Computed values

## theta-Al2O3 (C2/m), Hf on Al's site next to Mg on Al's site, charge -1, spin 1/2, on the Al site with 6 O at a mean 1.93 Å and the Al site with 6 O at a mean 1.93 Å, about C1 symmetry, nucleus: Mg with 6 O at 1.97 to 2.19 Å, part of the defect, 3.15 Å from the atom with the most spin
DD-PBE0 on HSE06 geometries results
remark: the isotropic part lacks core polarization
isotropic HFCC of magnesium-25: 0.08 MHz
anisotropic ²⁵Mg hyperfine coupling constant b (A∥ = a + 2b): -0.08 MHz

## SiH$_{2}$Cl$_{2}$ adsorbed on unpassivated 4H-SiC(11$\bar{2}$0), associative (non-dissociative) adsorption at 0.93 nm⁻²
RPBE-D3//r2SCAN+rVV10 results
remark: the same calculation in r2SCAN+rVV10 missed its lab check; at best metastable, as a reacted form is lower in r2SCAN+rVV10
adsorption energy (negative if bound): -0.66 eV

## amorphous HfO2 with 6.7 OH per nm², recoil ejection of O from the surface, kick along the outward normal to the O atom, which has 3 O-Hf bonds to the surface and lies 3.17 Å below the highest atom, 1.19 nm² cell at 0 K
r2SCAN results
remark: not checked against measurements; a learned potential made the glass
unrelaxed removal energy of neutral O (all atoms fixed): 9.81 eV

## freestanding (001)-oriented monoclinic Hf$_{0.5}$Zr$_{0.5}$O$_{2}$ (P21/c) thin film with a thickness of 6 cation layers, Hf and Zr in alternate planes, 2×1 cell, bare, doped with 2 N for O and 1 O vacancy per 53 Å² cell, dopants in the middle layers
PBEsol on r2SCAN+rVV10 geometries results
remark: not checked against measurements; the doped film is only metastable; its sign can depend on which middle layer the dopants took
ΔE$_{vac}$(doped) − ΔE$_{vac}$(undoped), both taken as the originally higher-E$_{vac}$ face minus the originally lower one: 0.28 eV

## complex of hydrogen with silicon-site nitrogen close to where Si$_{4}$O$_{5}$N$_{2}$ meets (001)-oriented Si, in the silicon, 2.1 Å away from interface 1
r2SCAN results
remark: one site in one model; includes a wider rearrangement of the stack; the passivant doesn't stay bonded at the defect; not checked against measurements
binding energy E$_{b}$ (> 0 if bound) with respect to the H interstitial 5.5 Å deep in Si, for E$_{F}$ at the Si VBM: 1.40 eV
hydrogen binding energy relative to its interstitial position 5.5 Å into the silicon (Fermi energy at the centre of the Si band gap, positive if favourable): 2.16 eV
E$_{bind}$ w.r.t. interstitial H lying 5.5 Å into the Si (ε$_{F}$ = E$_{CBM}$ of Si, positive if exothermic): 2.54 eV

## sinoite (disilicon dinitride oxide), Co$_\text{i}$ migration, path: the lowest for long-range travel along one line, charge +1
HSE06 results
remark: a rival form or path lies close; not checked against measurements
ΔV$_{m}$ (> 0 if the migration barrier rises under compression): 5.4 Å^3

## gas-phase ion-pair formation e⁻ + Te(OH)(OtBu) → Te(OtBu)⁺ + OH⁻ + e⁻
r2SCAN-D4//ωB97X-D3(BJ) results
remark: not checked against measurements
thermochemical onset at 0 K: 8.96 eV

## gas-phase dissociative ionization e⁻ + NbCl5(NMe3) → NbCl5⁺ + NMe3 + 2 e⁻
r2SCAN-D4//ωB97X-D3(BJ) results
remark: not checked against measurements
thermochemical onset at 0 K: 10.87 eV

## ordered Mg$_{0.5}$Zn$_{0.5}$O (Pmc2$_{1}$, #26), rhodium dopant on a magnesium site, ordered phase of the alloy
r2SCAN with HSE06 band edges results
remark: such peaks were too low in GaN
emission maximum assuming radiative hole capture by a center of charge 0: 0.94 eV

## reaction Sc(Me-amd)Cp2* → Sc(CH3NC(CH3)NCH2)Cp2* + H* on Al/Sc-terminated Al3Sc(111) precovered with 2.0 Me-amd per nm², 2.03 nm² cell, Me-amd: N,N'-dimethylacetamidinate
harmonic transition-state theory on rev-vdW-DF2 results
remark: this method missed its lab check on clean surfaces' barriers; may be too fast, as any rise to the separated fragments isn't counted
log10 of the forward rate constant in s⁻¹ at 200 °C: 1.2
log10 of the forward rate constant in s⁻¹ at 300 °C: 3.1
log10 of the forward rate constant in s⁻¹ at 400 °C: 4.4
log10(reaction probability per collision from the gas) at 300 °C, site blocking by the layer ignored: -8.7

## dititanium nitride (P4$_{2}$/mnm, #136), bismuth dopant on a nitrogen site
r2SCAN results
remark: not checked against measurements
solution energy of Bi relative to bulk Bi and N$_{2}$: 11.05 eV

## the aqueous oxidation of the In-As bond of In(OH)2(H2O)-AsH2 (a cluster model of InAs) by HO2⁻, 3 further explicit waters, etchant at 1 mol/L, a second alternative to the lowest path found, multistep oxidation
r2SCAN-D4/SMD//B3LYP-D4 results
remark: this method missed its lab check; the metal has fewer neighbors than in many solids, so may react far more easily than its film; the metal may hold too few waters; ωB97M-V's barriers on metals are below measured ones
ΔG‡ at 25 °C (maximum rise in G from the reactants or any prior minimum): 69.8 kJ mol⁻¹